Calculated properties

Task: estimate the PBE0-D3(BJ)/SMD//B3LYP-D4 result for the HO2⁻-mediated cleavage of the Si-N bond of the silicon nitride cluster model SiH(OH)2-NHSiH3 in water, the O-O bond of HO2⁻ staying intact (3 further explicit waters, etchant at 1 mol/L, associative path) (remark: this method missed its lab check; the change with temperature is unreliable; ωB97M-V's Si-N barriers are far below those from measured etch rates).
Answer: log10 of the pseudo-first-order Eyring rate constant per bond in s⁻¹ at 80 °C and 1 mol/L etchant 6.9

Task: estimate the r²SCAN+rVV10//rev-vdW-DF2 result for the loss of one H atom from adsorbed CH3CH to the Hf/N-terminated HfN(100) surface, leaving CH3C* and H* (remark: not checked against measurements).
Answer: reaction energy with each species adsorbed separately 0.51 eV

Q: What does hybrid DFT (HSE06) give for an intact Al–O bond close to the SiO2/polar-face Al0.25Ga0.75N interface (0.1 Å into the amorphous SiO2 from interface 1, the metal face, (0001), of Al0.25Ga0.75N against SiO2, total charge 0, reaction: Al-O + H2 → Al-H + H-O) (remark: one path at one site in one model; the reactants have a lower arrangement; not checked against measurements)?
A: The barrier for the forward reaction is 0.54 eV and the reaction energy is 0.42 eV.

Q: What does r²SCAN+rVV10 give for a C atom (bonded to 3 H and O; one of 4 alike) of intact adsorbed Si(OMe)4 on Cu(111) (clean surface) (coverage 1.14 per nm²)?
A: The smallest bond length d(C–H) is 1.09 Å, the maximum C–H bond length is 1.10 Å, the C–O bond length is 1.43 Å and the Δz above the uppermost heavy atom of the adsorbate-free surface is 3.8 Å.

Task: estimate the DFT-PBEsol result for the band of the symmetric C-H stretch of CH3 bonded to Si (2 modes per cell) at the reacting site after the step SiMe3Cl → SiMe3* + Cl* on adsorbate-free (0001) surface of the α polymorph of Al2O3 (1.4 nm² cell) (remark: not checked against measurements; other bonds also changed, which the equation doesn't show; the product may have lower forms).
Answer: IR intensity per cell with the field normal to the surface 4.0 km/mol

Q: What does DFT (LDA) give for La/Cl co-substituted anatase TiO2 with 1 La on the Ti sublattice and 1 Cl on the O sublattice per 16 f.u. (lowest arrangement found, stress-free, space group P1, the ideal anatase cell's axes a ≤ b, single domain at 0 K and fixed strain) (remark: the same calculation in r2SCAN+rVV10 missed its lab check; the cell is polar, so this may be a frozen ferroelectric's response)?
A: The avg. static dielectric constant κ is 35.0, the zero-frequency relative permittivity along a is 42.3, the b-axis static k value is 38.4 and the static dielectric tensor component εcc is 24.2.

Q: What does harmonic transition-state theory on rev-vdW-DF2 give for the decomposition of SiHCl3* to SiHCl2* + Cl* over silicon-terminated tetragonal WSi2(112) with preadsorbed bromine (6.4 atoms/nm²) (1.24 nm² cell) (remark: this method missed its lab check on clean surfaces' barriers; the surface itself rearranges; the layer rearranges into a higher form than its reference, and a lower one may exist; the layer has a lower arrangement that the search missed; the barrier may be too high, as the path starts above the reactants' lowest state)?
A: The log10 of the reverse rate constant in s⁻¹ at 300 °C, per site at unit coverages is -1.9.

Q: What does DFT-PBEsol give for In4 on θ-TaN(0001) terminated by a full NH layer in place of the next N (lowest heaped or upright form) (remark: an idealized termination)?
A: The smallest In-In separation within the cluster is 3.08 Å, the min. distance to a surface nitrogen atom is 2.26 Å, the Bader net charge on the supported cluster (positive = electron-deficient) is 1.85 e, the Hirshfeld net spin population N↑ − N↓ of the cluster is 0.0 μB and the cluster adhesion energy referenced to the unrelaxed gas-phase cluster in its supported shape (positive means bound) is 2.38 eV.

Task: estimate the RPBE result for interfacial diffusion of Zr at the Rh(111)/α-quartz SiO2(0001) coincidence interface with O termination (matched at 13:4 surface cells, rotated by 13.9°, SiO2 strained by -1.5% and -1.5%) (remark: the same calculation in r2SCAN missed its lab check; an idealized interface).
Answer: energy difference between substitutional Zr and the most stable state of Zr there 0.00 eV

Q: What does HSE06 on r²SCAN geometries give for an O atom (bonded to 2 In and 2 Zn; 3.68 Å from the defect) at interstitial H (charge +1; as a hydroxyl; nearest metals Zn at 2.3 Å, Zn at 2.3 Å, Zn at 2.6 Å, Zn at 2.9 Å and In at 3.0 Å) in amorphous In-Zn oxide (In:Zn = 1:1) (remark: such values missed their lab check; a learned potential made the glass)?
A: The ¹⁷O quadrupolar coupling constant C_Q is -2.45 MHz.

Q: What does HISS give for extra O atom at an interstitial site near the amorphous Al2O3/amorphous InGa3Zn2O8 interface (2.2 Å into the amorphous InGa3Zn2O8 from interface 1, bonded to 1 Al + 1 In + 1 Zn at charge +2, bonded to 2 Al + 1 Ga + 1 Zn at charge -2) (remark: one site in one model; shallow levels aren't counted; includes a wider rearrangement of the stack; the defect moves or rebonds away from this site; its depth differs with its charge)?
A: The lowest-formation-energy charge state with the Fermi level at the valence band edge of amorphous InGa3Zn2O8 is 2 e and the stable charge state with the Fermi level at the conduction band minimum of a-InGa3Zn2O8 is -2 e.

Q: What does DFT-PBEsol give for the step along [010] on the (100) surface of Pt in Fm-3m (unreconstructed, one layer high, from the vicinal (301) surface with terraces 5.9 Å wide, for the Pt atom with 9 neighbours within 3.32 Å)?
A: The outward relaxation perpendicular to the vicinal surface relative to the bulk-terminated position is 0.09 Å, the average bond length change relative to bulk is -0.1 % and the centroid of the occupied d-projected DOS with respect to EF is -2.72 eV.

Task: estimate the HSE06-D3//r²SCAN+rVV10 result for C2H4 on hydroxylated β-Ga2O3(010) carrying 5.8 on-top and 5.8 bridging OH groups per square nanometre (coverage 0.73 per nm², intact) (remark: not checked against measurements).
Answer: adsorption energy (negative if bound) -0.38 eV

Task: estimate the DFT (r2SCAN) result for one impact of a neutral 25 eV Ne atom on Si(100)-(2×1):F with one F per dimer Si atom (incident along the normal, on a line that passes 1.31 Å from Si 2.5 Å below the top and 0.63 Å from Si 3.9 Å below the top, slab at 0 K) (remark: not checked against measurements; not converged with the k-mesh; one trajectory, not a mean).
Answer: residual energy change of the relaxed slab with the Ne and everything it emitted, at rest, versus the pristine slab and the isolated projectile 7.11 eV

Task: estimate the DFT (r2SCAN) result for one excess Ag atom in hydrogenated a-SiCN at 39 at.% H (charge 0, mean over cells' lowest sites) (remark: not checked against measurements; the glass is a bond-switching model).
Answer: solution energy relative to bulk Ag 2.16 eV and solution energy relative to a free Ag atom -0.71 eV

Task: estimate the result of a mean-field microkinetic model on rev-vdW-DF2 (worse than guessing on published processes) for thermal ALD of TiSi on Si-terminated TiSi(210) (axes b < c < a) from Ti(CH3)2Cp2, then SiHCl3, then H2 (doses: 10 Pa for 2 s then 100 Pa for 10 s then 100 Pa for 10 s, with 5 s purges) (remark: this model missed its lab check; growth from the precursor alone may be false; the model has no sink for the precursor's carbon, so any that stays limits growth; some by-products' volatility is assumed; etching, with solid TiC favoured; that may be false, as this functional puts deposition too far uphill; the cycles swing, perhaps falsely, and their mean is taken; etching may be this functional's error).
Answer: net growth per cycle (GPC) of Si at 400 °C -2.3 atoms/nm² and net growth per cycle (GPC) of Ti at 400 °C -2.3 atoms/nm²

Task: estimate the r²SCAN+rVV10//rev-vdW-DF2 result for the reaction Hf(CH3O)(MeCp)* → Hf(MeCp)* + CH3O* on Si-terminated HfSi(210) (axes b < c < a) (remark: the same calculation in rev-vdW-DF2 missed its lab check).
Answer: transition-state energy relative to the adsorbed reactant 1.90 eV

Task: estimate the RPBE//rev-vdW-DF2 result for the reaction Mo(cyclo[CCHCHCHCH])* → Mo* + cyclo[CCHCHCHCH]* on Si-terminated hexagonal MoSi2(10-11) (remark: DFT didn't follow the whole path).
Answer: transition-state energy relative to the adsorbed reactant 1.94 eV

Task: estimate the rev-vdW-DF2 result for solid Pt(cod)(Me)Br (molecular crystal, space group P212121, 4 formula units per primitive cell) (remark: this method missed its lab check on differences between like compounds; this functional's sublimation energies depend on the pseudopotentials).
Answer: sublimation energy excluding zero-point and thermal contributions 113.1 kJ/mol, sublimation enthalpy ΔH_sub at 298 K 109.6 kJ/mol, E_coh (relative to isolated molecules at the in-crystal geometry) 116.8 kJ/mol and energy of the gas-phase optimised molecule relative to the isolated molecule in its crystal conformation -3.7 kJ/mol

Task: estimate the RPBE//rev-vdW-DF2 result for NH2NH adsorbed on Rh(111) precovered with 1.9 (MeCp) per nm² (1.57 nm² cell) (remark: the same calculation in rev-vdW-DF2 missed its lab check on clean surfaces).
Answer: E_f (vs. NH3(g), H2(g)) 1.98 eV

Q: What does transition-state theory on rev-vdW-DF2//r²SCAN+rVV10 give for the etch step H(g) → H (on the site's own C), with the surface's Si-C (the named bond) parted, which frees CH4 (the first reaction of H• near the C-Si back bond of (*Si)CH3; once the site has reacted with 2 H2) on H-covered 4H-SiC(000-1) with one adatom bound to each topmost C (0.98 nm² cell) (remark: r2SCAN+rVV10 missed its lab check on barriers; another bond may react more easily; on the hexagonally stacked one of this polytype's two terraces; semilocal DFT tends to lower or remove radicals' barriers)?
A: The log10 reaction rate (s⁻¹ per free site, from gas, 1 Torr, 25 °C) is 3.9, the log10 reaction rate (s⁻¹ per free site, from gas, 1 Torr, 250 °C) is 4.5 and the log10 reaction rate (s⁻¹ per free site, from gas, 1 Torr, 600 °C) is 4.9.

Q: What does PBE0-D3(BJ)/SMD//B3LYP-D4 give for the aqueous etch step in which acetic acid breaks the Ga-As bond of the GaAs model cluster Ga(OH)2(H2O)-AsH2 (3 further explicit waters, etchant at 1 mol/L, a path on which the metal first binds the new group) (remark: this method missed its lab check; includes the metal's uptake of water; the metal may hold too few waters)?
A: The free-energy difference at 25 °C (first intermediate, with the bond intact and a non-water entering group attached to the metal, minus separated reactants) is -21.0 kJ/mol and the ΔG(separated reactants → TS2) at 25 °C (H transfer) is 43.8 kJ/mol.

Task: estimate the rev-vdW-DF2 on r²SCAN+rVV10 geometries result for single V atom on freestanding GaS monolayer with one S vacancy in the top S layer (remark: the same calculation in r2SCAN+rVV10 missed its lab check).
Answer: adsorption energy at the most stable site, relative to the isolated atom (positive = bound) 4.43 eV, transition-state energy relative to the isolated atom, for passage through the sheet -1.67 eV, energy at the most stable site relative to an adatom on the pristine sheet -2.48 eV and saddle-point energy for permeation through the sheet, relative to an adatom on the pristine sheet 0.29 eV

Q: What does HISS give for Cl on Te's site in ZnTe in F-43m (net spin 1 μB at charge 0 and 0 μB at charge -1) (remark: one charge is never the lowest (negative U); one vibration describes it poorly; such barriers missed their lab check, and real ones can be far lower)?
A: The electron capture barrier Eb (classical, CCD, initial charge state q = 0) is 0.23 eV and the classical h⁺ capture barrier (CCD curve crossing, q_initial = -1) is 1.22 eV.